DFT results

Ta2WMoSe8 [P3m1], +0.75% uniaxial strain along [11-20]
functional: PBE+D3(BJ)
density of states within about 0.4 eV of the Fermi level: 0.351 states/eV per atom
energy relative to the unstrained cell: 0.506 meV/atom
uniaxial stress, positive in tension: 1.150 GPa

MnPO4 [Cmcm], -1% biaxial strain in the (001) plane
functional: PBE
density of states within about 0.4 eV of the Fermi level: 0.133 states/eV per atom
spin polarisation near the Fermi level: 99.88 %
largest spin moment on one atom: 3.669 μB
energy relative to the unstrained cell: 1.924 meV/atom
mean in-plane stress, positive in tension: -2.348 GPa

ordered NbWS₀.₅Se₃.₅ [P3m1]
functional: r2SCAN+D3(BJ)
density of states within about 0.4 eV of the Fermi level: 0.361 states/eV per atom

AgRu [Pmmn]
functional: PW91
density of states within about 0.4 eV of the Fermi level: 0.987 states/eV per atom

TiMo2ReS8 [Pmm2], +1% biaxial strain in the (010) plane, other dimensions held
functional: LDA
density of states within about 0.4 eV of the Fermi level: 0.450 states/eV per atom

Hf₈N₅ [P4̄m2], [001] axis strained uniaxially by +2.4%
functional: PBEsol
density of states within about 0.4 eV of the Fermi level: 0.426 states/eV per atom
uniaxial stress, positive in tension: 6.999 GPa

Co₂NiSi₆ [C2/m], Immm ordering
functional: PBEsol
density of states within about 0.4 eV of the Fermi level: 0.232 states/eV per atom

TiSn₃Se₈ [C2/m], (100)-plane biaxial strain: -1%
functional: r2SCAN+D3(BJ)
remark: doubtful
density of states within about 0.4 eV of the Fermi level: 0.159 states/eV per atom

Mo₄CP₂ [P6̄2m]
functional: SCAN
density of states within about 0.4 eV of the Fermi level: 0.574 states/eV per atom

ZrWSn₂Se₄S₄ [C2/m], (100)-plane biaxial strain: +1.5%
functional: LDA
remark: doubtful: the average over energy may be far from the value at the Fermi level itself, and can even change the other way
density of states within about 0.4 eV of the Fermi level: 0.435 states/eV per atom

LiCo₆N₄ [P6̄m2]
functional: PBEsol
density of states within about 0.4 eV of the Fermi level: 0.932 states/eV per atom
spin polarisation near the Fermi level: -1.02 %
largest spin moment on one atom: 0.126 μB

Fe₃Co₂Pt₇ [P4̄m2]
functional: PBE
density of states within about 0.4 eV of the Fermi level: 0.811 states/eV per atom
spin polarisation near the Fermi level: -34.24 %
largest spin moment on one atom: 3.079 μB

RbVMnO₆ [Imma]
functional: vdW-DF-C09
density of states within about 0.4 eV of the Fermi level: 0.417 states/eV per atom
spin polarisation near the Fermi level: 78.41 %
largest spin moment on one atom: 0.932 μB

WCo₃ [Pmmm], ferromagnetic
functional: r2SCAN
density of states within about 0.4 eV of the Fermi level: 0.873 states/eV per atom
spin polarisation near the Fermi level: -27.36 %
largest spin moment on one atom: 1.782 μB

orthorhombic Mo₂C, (001)-plane biaxial strain: +3%
functional: PBE
density of states within about 0.4 eV of the Fermi level: 0.621 states/eV per atom
energy relative to the unstrained cell: 33.15 meV/atom
mean in-plane stress, positive in tension: 13.85 GPa

RuCo2NiSi8 [P4/mmm]
functional: PBEsol
density of states within about 0.4 eV of the Fermi level: 0.355 states/eV per atom